formula; symmetry; system; theory; remark; result
monoclinic Au3NbSeS2Te; Cm, monoclinic; -; r²SCAN; -; volume 27.4 Å³ per atom
hexagonal WPd3; P6_3/mmc, hexagonal; -; r²SCAN; -; calculated band gap 0.00 eV
trigonal Al3BAs3Sb; P3m1, trigonal; -; HSE; doubtful: differences from other cells or methods may come from unequal k-meshes, smearings or other settings; lowest optical phonon at the zone centre (negative if imaginary) 49.99 cm⁻¹
tetragonal V2In; I4/mmm, tetragonal; +3% uniaxial strain along [001]; TM; -; "density of states within about 0.2 eV of the Fermi level 0.727 states/eV per atom; mean Fermi velocity 3.425 10⁵ m/s"
tetragonal CaPb2SnTe4; P4/mmm, tetragonal; +2.4% biaxial strain in the (001) plane; r²SCAN; -; volume 35.4 Å³ per atom
orthorhombic AuC2N3; Cmcm, orthorhombic; -; PET-OMAD-S+D3(BJ) (machine-learned potential); -; lowest optical phonon at the zone centre (negative if imaginary) 11.73 cm⁻¹
monoclinic Zn2HgSeTe2; Cm, monoclinic; -; r²SCAN; -; hole mass (harmonic mean over directions) 0.167 m_e
rhombohedral Ag3Sn4; R-3m, rhombohedral; -; WC; -; density of states within about 0.2 eV of the Fermi level 0.449 states/eV per atom
trigonal YScInN3; P3m1, trigonal; -0.75% biaxial strain in the (10-10) plane; SG4; -; volume 12.5 Å³ per atom
cubic K2PdH6; Fm-3m, cubic; -; PET-OMAD-S (machine-learned potential); -; volume 14.7 Å³ per atom
ZrIr2Zn; P4/mmm; -; LAK; -; density of states within about 0.2 eV of the Fermi level 0.223 states/eV per atom
tetragonal WPd2Ag; P4/mmm, tetragonal; +1.5% biaxial strain in the (001) plane; r²SCAN; -; volume 15.8 Å³ per atom
BaC2; C2/c; -; r2SCAN+D3(BJ)-ATM; -; calculated band gap 2.33 eV
tetragonal Ca2Ni; I4/mcm, tetragonal; -; BEEF-vdW; -; volume 26.8 Å³ per atom
CuAl2-type Ta2Ni; -; -3% biaxial strain in the (001) plane; GGA-PBEsol; -; lowest optical phonon at the zone centre (negative if imaginary) 70.22 cm⁻¹
tetragonal HfCuSn; P4/nmm, tetragonal; -; r2SCAN+SOC; -; volume 18.6 Å³ per atom
orthorhombic MgPb3S2Se2; Pmm2, orthorhombic; -; HISS; -; "calculated smallest direct gap 0.827 eV; hole mass (harmonic mean over directions) 0.128 m_e"
orthorhombic TiTaAl2; Cmmm, orthorhombic; -; HSE; -; "density of states within about 0.2 eV of the Fermi level 0.459 states/eV per atom; mean Fermi velocity 5.394 10⁵ m/s"
CsLiSnF6; P312; -; GGA-PBEsol; -; electron effective mass 0.76 electron masses
tetragonal ordered Ge0.5Si0.5C; P-4m2, tetragonal; at 4 GPa; GGA-PBEsol; without LO-TO splitting; highest zone-center phonon 796 cm⁻¹
tetragonal LaRh2Si2N; I4/mmm, tetragonal; -; HSE; without LO-TO splitting; highest zone-center phonon 985 cm⁻¹
monoclinic ordered Ba1.5Sr0.5Ag2Se3; Cm, monoclinic; -1.5% biaxial strain in the (100) plane, other dimensions held; r2SCAN+D4; -; calculated band gap 1.56 eV
tetragonal ordered RuAl0.5Ga0.5; P4/mmm, tetragonal; -; DFT-LDA; -; "density of states within about 0.4 eV of the Fermi level 0.770 states/eV per atom; energy of mixing from RuAl and RuGa in the Pm-3m structure -4.919 meV/atom"
rhombohedral H3SBr; R3m, rhombohedral; -; BEEF-vdW; doubtful: it relaxed to a cell whose proportions differ from the given one's by over 8%; volume 18.1 Å³ per atom